DFT results

crystal  symmetry  theory  result
Hf4Fe7Co  P-3m1  DFT (r2SCAN)  crystal density 11.14 g/cm^3; energy relative to competing phases 18 meV per atom; cohesive energy 5.49 eV/atom; density of states at the Fermi energy 0.55 per eV per atom
CuVF4  P1  r2SCAN+U  crystal density 4.29 g/cm^3; energy relative to competing phases 44 meV per atom; density of states at the Fermi energy 0.09 per eV per atom
FeCoAs  P-62m  DFT (r2SCAN)  maximum local magnetic moment 2.81 μ_B; magnetization 0.00 T; modulus of the electron spin polarization P(EF) 0.00 %; min(E_non-FM) − EFM -7 meV per magnetic atom
Li3AlF6  Pna21  GW (G0W0 from r2SCAN)  calculated band-gap energy 14.06 eV
Fe8NiPt7  P4/mmm  DFT (r2SCAN)  average volume per atom 13.6 Å³/atom
Co2As2O5  P-1  r2SCAN+U  shear modulus μ 28 GPa; Young's modulus 69 GPa
MoSi2-type FeAl2  I4/mmm  DFT (r2SCAN)  crystal density 4.81 g/cm^3; energy relative to competing phases -21 meV per atom; cohesive energy 4.21 eV/atom; density of states at the Fermi energy 0.01 per eV per atom
WRu3  P-6m2  DFT (r2SCAN)  E_f 0.08 eV/atom